First-principles data

* hexagonal K₂UF₆ (potassium hexafluorouranate(IV)) [P-62m], K-site Ca, 16.7% Ca doping: DFT-r2SCAN net spin magnetic moment per cell 7 μ_B, largest local spin magnetic moment μ_spin 1.968 μ_B